Calculated properties

1. rutile MgF₂, tungsten interstitial (Wᵢ), atoms exchanged with reservoirs of the pure elements: HSE06 hybrid DFT (remark: a lower state may be missing; a hybrid suits this metal reservoir poorly; not checked against measurements) formation energy with Fermi level at valence band top (charge 0) 12.55 eV, formation energy with Fermi level at valence band top (charge -1) 20.73 eV, formation energy with Fermi level at valence band top (charge -2) 30.08 eV
2. InAlP2 (P-4m2), Ru on Al's site, in the growth that favours it most, with chemical potentials relative to the elements of -0.72 eV for Ru and -0.82 eV for Al: r²SCAN with HSE06 band edges (remark: not checked against measurements) formation energy with Fermi level at valence band top (charge -3) 8.82 eV, formation energy with Fermi level in mid gap 2.38 eV
3. cubic Sc₂O₃, ruthenium interstitial (Ruᵢ), atoms exchanged with reservoirs of the pure elements: HSE06 hybrid DFT (remark: a lower state may be missing; a hybrid suits this metal reservoir poorly; not checked against measurements) formation energy with Fermi level at valence band top (charge 0) 5.87 eV
4. orthorhombic Sb₂S₃, gallium at the antimony position (Ga_Sb), Wyckoff position 4c, 5-fold coordinated by S, mean distance 2.70 Å, elemental reservoirs: HSE06 hybrid DFT (remark: a lower state may be missing; not checked against measurements) formation energy with Fermi level at valence band top (charge -2) 2.49 eV
5. ordered ZnSe₀.₂₅S₀.₇₅ (P4̄3m), rhenium at the zinc position (Re_Zn), ordered alloy, Re and Zn chemical potentials of 0 and 0 eV, respectively, referenced to the pure elements: r²SCAN with HSE06 band edges (remark: the defect may not keep this charge in a larger cell; an unsure finite-size correction; not checked against measurements) formation energy with Fermi level at valence band top (charge +4) 2.61 eV
6. cubic dysprosium oxide, Sn replacing Dy, Wyckoff 8a site with 6 O neighbours, mean distance 2.28 Å, under the most favourable growth conditions, Δμ_Sn = 0 eV and Δμ_Dy = -4.95 eV relative to the elemental phases: r²SCAN with HSE06 band edges (remark: the guest's 4f shell is frozen; not checked against measurements) formation energy with Fermi level at valence band top (charge 0) 1.77 eV, formation energy with Fermi level in mid gap 0.11 eV
7. MgZn7Se8 (F-43m), Bi on Mg's site, an ordered alloy, in the growth that favours it most, with chemical potentials relative to the elements of 0 eV for Bi and -2.23 eV for Mg: r²SCAN with HSE06 band edges (remark: not checked against measurements) formation energy with Fermi level at valence band top (charge +1) -0.03 eV, formation energy with Fermi level in mid gap 1.22 eV
8. ordered Hf₀.₅Zr₀.₅O₂ (P1̄), phosphorus at the oxygen position (P_O), at the 2i position of the ordered alloy, a site surrounded by 1 Hf, 2 Zr and 1 O atoms at 2.20 Å on average, under growth where the defect forms most readily, with P and O chemical potentials of 0 and -3.99 eV relative to their elemental values: r²SCAN with HSE06 band edges (remark: an unsure finite-size correction; not checked against measurements) formation energy with Fermi level at valence band top (charge +7) -13.56 eV, formation energy with Fermi level at valence band top (charge +6) -10.78 eV
9. rhombohedral YOF, carbon interstitial (Cᵢ), best-case growth conditions for incorporation, μ_C = 0 eV with the elemental standard state as zero: r²SCAN with HSE06 band edges (remark: a lower state may be missing; not checked against measurements) formation energy with Fermi level at valence band top (charge -1) 10.08 eV, formation energy with Fermi level at valence band top (charge -2) 14.41 eV, formation energy with Fermi level at valence band top (charge -3) 20.37 eV
10. tellurobismuthite (Bi₂Te₃), germanium at the bismuth position (Ge_Bi), dopant-favourable growth limit, (Δμ_Ge, Δμ_Bi) = (0, -0.41) eV with respect to the elements: r²SCAN+rVV10 with HSE06 band edges (remark: not checked against measurements) formation energy with Fermi level at valence band top (charge -1) 0.68 eV, formation energy with Fermi level in mid gap 0.26 eV
11. Si₂CN₄ (Aea2), iridium at the carbon position (Ir_C), for atomic reservoirs at Δμ(Ir) = 0 eV and Δμ(C) = 0 eV, zero being the pure element: r²SCAN with HSE06 band edges (remark: the host itself is unstable; the chemical potentials are unsure; not converged with the cell's size; an unsure finite-size correction; not checked against measurements) formation energy with Fermi level at valence band top (charge -3) 17.37 eV, formation energy with Fermi level at valence band top (charge -4) 22.84 eV, formation energy with Fermi level at valence band top (charge -5) 29.57 eV
12. Al₇BN₈ (Cm), manganese at the aluminum position (Mn_Al), ordered alloy, 4-fold N-coordinated 4b site, mean host bond length 1.90 Å, optimal growth conditions for incorporation on this site, μ(Mn) = -0.43 eV and μ(Al) = -2.23 eV with respect to the elements: r²SCAN with HSE06 band edges (remark: the host itself is unstable; the chemical potentials are unsure; the defect may not keep this charge in a larger cell; an unsure finite-size correction; not checked against measurements) formation energy with Fermi level at valence band top (charge +4) -1.76 eV
13. ZrSiO4 (I41/amd), Fe on Si's site, in the growth that favours it most, with chemical potentials relative to the elements of -2.59 eV for Fe and -7.11 eV for Si: r²SCAN with HSE06 band edges (remark: not checked against measurements) formation energy with Fermi level at valence band top (charge +2) -0.65 eV, formation energy with Fermi level at valence band top (charge +1) 0.04 eV, formation energy with Fermi level at valence band top (charge 0) 1.70 eV, formation energy with Fermi level at valence band top (charge -1) 4.07 eV, formation energy with Fermi level at valence band top (charge -2) 9.21 eV, formation energy with Fermi level in mid gap 0.85 eV
14. YAl₃N₄ (Cm), lead at the aluminum position (Pb_Al), ordered alloy structure, 2a position with 4 bonds to N averaging 1.96 Å in the host, growth conditions minimizing the defect formation energy, μ − μ(element) = 0 eV for Pb and -2.23 eV for Al: r²SCAN with HSE06 band edges (remark: the host itself is unstable; the chemical potentials are unsure; not checked against measurements) formation energy with Fermi level at valence band top (charge +1) 0.58 eV, formation energy with Fermi level at valence band top (charge 0) 2.54 eV, formation energy with Fermi level at valence band top (charge -1) 4.58 eV, formation energy with Fermi level at valence band top (charge -2) 8.24 eV, formation energy with Fermi level in mid gap 2.43 eV